| Formula | Symmetry | Functional | Result | observed |
|---|---|---|---|---|
| orthorhombic zinc germanium nitride | #33 | r²SCAN+rVV10 | mass density 6.12 g cm⁻³; decomposition energy (negative if stable) -235 meV per atom; cohesive energy 4.23 eV atom⁻¹ | - |
| TlRu$_2$O$_6$ | #227 | r2SCAN meta-GGA | mass density 6.62 g cm⁻³; cohesive energy 4.48 eV atom⁻¹; N(E$_F$) 0.48 per eV per atom | - |
| LiTa$_4$Se$_8$ | #12 | r²SCAN+rVV10 | mass density 8.29 g cm⁻³; decomposition energy (negative if stable) -7 meV per atom; cohesive energy 5.38 eV atom⁻¹; N(E$_F$) 0.33 per eV per atom | - |
| CaSn(BO3)2 | R-3 | r2SCAN meta-GGA | mass density 4.17 g cm⁻³; decomposition energy (negative if stable) -16 meV per atom; cohesive energy 6.11 eV atom⁻¹ | density 4.2 g/cm³ (nordenskiöldine, dolomite type, natural mineral) |
| HfSn$_3$O$_8$ | #10 | r2SCAN meta-GGA | mass density 7.50 g cm⁻³; decomposition energy (negative if stable) 13 meV per atom; cohesive energy 5.58 eV atom⁻¹ | - |
| B$_2$TeO$_6$ | #148 | r2SCAN meta-GGA | mass density 3.89 g cm⁻³; decomposition energy (negative if stable) 35 meV per atom; cohesive energy 5.31 eV atom⁻¹ | - |
| PdCu$_2$Be$_3$ | #164 | r²SCAN+rVV10 | mass density 7.14 g cm⁻³; decomposition energy (negative if stable) 22 meV per atom; cohesive energy 4.30 eV atom⁻¹; N(E$_F$) 0.27 per eV per atom | - |
| V$_3$N$_2$ | #167 | r2SCAN meta-GGA | mass density 6.18 g cm⁻³; decomposition energy (negative if stable) 47 meV per atom; cohesive energy 5.87 eV atom⁻¹; N(E$_F$) 0.70 per eV per atom | - |
| Hf$_{16}$Zr$_7$Ge$_8$MoO$_{64}$ | #111 | r2SCAN meta-GGA | mass density 8.30 g cm⁻³; decomposition energy (negative if stable) 27 meV per atom; cohesive energy 6.97 eV atom⁻¹ | - |
| Pr$_5$As$_2$O$_{10}$Cl | #12 | r2SCAN meta-GGA | mass density 5.90 g cm⁻³; decomposition energy (negative if stable) -15 meV per atom | - |
| Cr2Mo3O12 | Pbcn | r2SCAN meta-GGA | mass density 4.35 g cm⁻³; decomposition energy (negative if stable) 45 meV per atom; cohesive energy 5.57 eV atom⁻¹ | - |
| B$_2$AsP | #122 | r²SCAN+rVV10 | mass density 4.22 g cm⁻³; decomposition energy (negative if stable) 11 meV per atom; cohesive energy 5.09 eV atom⁻¹ | - |
| Ta$_2$Nb$_3$V$_2$B$_4$C$_4$ | #71 | r2SCAN meta-GGA | mass density 9.01 g cm⁻³; cohesive energy 7.44 eV atom⁻¹; N(E$_F$) 0.187 per eV per atom | - |
| Gd(OH)Se | P21/m | r2SCAN meta-GGA | mass density 6.05 g cm⁻³; decomposition energy (negative if stable) -40 meV per atom; cohesive energy 5.08 eV atom⁻¹ | - |
| Ba$_5$In$_4$Se$_3$ | #139 | r2SCAN meta-GGA | mass density 5.35 g cm⁻³; decomposition energy (negative if stable) 52 meV per atom; cohesive energy 3.75 eV atom⁻¹; N(E$_F$) 0.20 per eV per atom | - |
| lanthanum dititanate (La$_2$Ti$_2$O$_7$) | #36 | r²SCAN+U | mass density 5.77 g cm⁻³; decomposition energy (negative if stable) 7 meV per atom | La2Ti2O7 (P21): density 5.6 g/cm³ |